First-principles data

HSE06 hybrid DFT predicts that a (110)-oriented surface of Mo-Rh-Zn compound MoRh2Zn (P4/mmm, No. 123) (3.9 Å thick) has a density of states within about 0.2 eV of the Fermi level of 0.650 states/eV per atom. DFT (PBEsol) predicts that a (110)-oriented surface of L21 MnPd2In (6.7 Å thick) has a density of states within about 0.2 eV of the Fermi level of 0.604 states/eV per atom and a largest spin moment on one atom of 4.145 μB. DFT (PBEsol) gives a (10-10)-oriented surface of Ca-Pt compound CaPt2 (P63/mmc, No. 194) (9.3 Å thick) a density of states within about 0.2 eV of the Fermi level of 0.754 states/eV per atom. HSE06 hybrid DFT predicts that a (110) film of ScPt2In (about 9 Å thick, with Mg for the outermost In) (remark: doubtful) has a density of states within about 0.2 eV of the Fermi level of 0.434 states/eV per atom. OFR2 predicts that the vanadium ruthenium silicide VRu3Si2 (P4/mmm, No. 123) has a density of states within about 0.2 eV of the Fermi level of 0.475 states/eV per atom and a spin polarisation near the Fermi level of 16.63 %. DFT (PBEsol) predicts that a thin film exposing the (100) face of Hf5C4N (film thickness ~11 Å, {310}-oriented with respect to the parent cubic axes, B in place of the outermost C) has a density of states within about 0.2 eV of the Fermi level of 0.254 states/eV per atom. r2SCAN meta-GGA gives a (010)-oriented surface of Sc-Pt-Ga-Al compound Sc2Pt2Ga3Al (Cm, No. 8) (4.2 Å thick) a density of states within about 0.2 eV of the Fermi level of 0.689 states/eV per atom. DFT-LDA predicts that a (110)-oriented surface of Mg-Ta-Ru compound MgTaRu2 (Fm-3m, No. 225) (8.8 Å thick) has a density of states within about 0.2 eV of the Fermi level of 0.863 states/eV per atom. DFT (PBEsol) gives a (100)-oriented surface of Hf-Rh-Al compound HfRh2Al5 (I4/mmm, No. 139) (8.1 Å thick) a density of states within about 0.2 eV of the Fermi level of 0.578 states/eV per atom. HSE06 hybrid DFT predicts that a (0001)-oriented surface of Ta-Nb compound Ta2Nb5 (R-3m, No. 166) (13.3 Å thick) has a density of states within about 0.2 eV of the Fermi level of 0.992 states/eV per atom. DFT-LDA gives the Pt-Ni-Al compound PtNiAl2 (Fm-3m, No. 225) a density of states within about 0.2 eV of the Fermi level of 0.386 states/eV per atom and a mean Fermi velocity of 8.027 10⁵ m/s. HSEsol predicts that the Nb-Rh-Co compound Nb2RhCo2 (P4/mbm, No. 127) has a density of states within about 0.2 eV of the Fermi level of 0.512 states/eV per atom. HSE06 hybrid DFT gives a (100)-oriented surface of Ca2Sc2Sb2P (I4/mmm, No. 139) (4.8 Å thick) a density of states within about 0.2 eV of the Fermi level of 0.514 states/eV per atom. r2SCAN meta-GGA predicts that the (110) surface of Ta2NbRu (Fm-3m) (9.0 Å film) has a density of states within about 0.2 eV of the Fermi level of 0.899 states/eV per atom. HSE06 hybrid DFT gives the (11-20) surface of RuNi2Cu (R3m) (6.4 Å film) a density of states within about 0.2 eV of the Fermi level of 0.265 states/eV per atom, a spin polarisation near the Fermi level of -16.62 % and a largest spin moment on one atom of 1.228 μB. r2SCAN+SOC gives a (110)-oriented surface of Y-Au-Al compound Y4AuAl3 (P4/mmm, No. 123) (7.6 Å thick) a density of states within about 0.2 eV of the Fermi level of 0.859 states/eV per atom. r2SCAN+SOC predicts that the (100) surface of YTaAl (P4/nmm) (6.1 Å film) has a density of states within about 0.2 eV of the Fermi level of 1.307 states/eV per atom. r2SCAN+SOC gives a (001)-oriented surface of Sc-Pt-In compound ScPtIn2 (Cmcm, No. 63) (7.6 Å thick) a density of states within about 0.2 eV of the Fermi level of 0.586 states/eV per atom. HSE06 hybrid DFT gives a (010)-oriented surface of Ca-Pd-In compound Ca4PdIn (C2/c, No. 15) (13.8 Å thick) a density of states within about 0.2 eV of the Fermi level of 0.522 states/eV per atom. LDA (VWN) gives the Sc-Au-Cu-Ga compound Sc4Au2CuGa (R-3m, No. 166) a density of states within about 0.2 eV of the Fermi level of 0.800 states/eV per atom. HSE06 hybrid DFT gives the tantalum niobium phosphide Ta2NbP (Cmcm, No. 63) a density of states within about 0.2 eV of the Fermi level of 0.345 states/eV per atom. AM05 gives the (101) surface of CuGaAl (P4/nmm) (9.9 Å film) a density of states within about 0.2 eV of the Fermi level of 0.441 states/eV per atom. HISS predicts that a (10-10)-oriented surface of W-Ni compound WNi2 (P6/mmm, No. 191) (10.5 Å thick) has a density of states within about 0.2 eV of the Fermi level of 0.683 states/eV per atom. r2SCAN+SOC gives a (010)-oriented surface of Ta-Pt compound TaPt2 (Immm, No. 71) (9.8 Å thick) a density of states within about 0.2 eV of the Fermi level of 0.728 states/eV per atom. TM gives a (11-20)-oriented surface of sodium zirconium sulfide NaZrS2 (R-3m, No. 166) (7.2 Å thick) a density of states within about 0.2 eV of the Fermi level of 0.370 states/eV per atom. optPBE-vdW predicts that a (10-11)-oriented surface of Mn (R-3m, No. 166) (10.6 Å thick) (remark: doubtful) has a density of states within about 0.2 eV of the Fermi level of 1.342 states/eV per atom, a spin polarisation near the Fermi level of -3.93 % and a largest spin moment on one atom of 1.870 μB. DFT (PBEsol) gives the Sr-Ca-Mg-Au compound SrCa2MgAu4 (R-3m, No. 166) a density of states within about 0.2 eV of the Fermi level of 0.598 states/eV per atom, a shear modulus (Hill average) of 10.72 GPa, a Young's modulus (Hill average) of 29.65 GPa, an elastic constant C11 of 77.09 GPa, an elastic constant C12 of 50.33 GPa and an elastic constant C13 of 31.92 GPa. HSE06 hybrid DFT predicts that the Zn-Ga-Al compound Zn2Ga3Al3 (Immm, No. 71) (remark: doubtful) has a density of states within about 0.2 eV of the Fermi level of 0.287 states/eV per atom. DFT-LDA predicts that a (001)-oriented surface of Fe (Fm-3m, No. 225) (3.4 Å thick) has a density of states within about 0.2 eV of the Fermi level of 1.058 states/eV per atom and a spin polarisation near the Fermi level of -46.32 %. r2SCAN meta-GGA predicts that the lanthanum platinum germanide LaPt2Ge (Cmcm, No. 63) has a density of states within about 0.2 eV of the Fermi level of 0.642 states/eV per atom. r2SCAN meta-GGA predicts that a (10-11)-oriented surface of Ag-In compound Ag7In6 (R-3m, No. 166) (9.6 Å thick) has a density of states within about 0.2 eV of the Fermi level of 0.308 states/eV per atom. HSE06+D3(BJ) gives a sheet of Nb2WS4Se2 (Cm) (1 layer) a density of states within about 0.2 eV of the Fermi level of 0.498 states/eV per atom.